Computed values

When KLaRu2Se6 (space group P4/mmm) is calculated with BLYP, the net spin moment is 0.19 μB per atom.
When Co1 Mo1 Si2 Zr1 (space group I-4m2) ((001) in-plane biaxial strain of +0.5%) is calculated with PBEsol, the net spin moment is 0.18 μB per atom.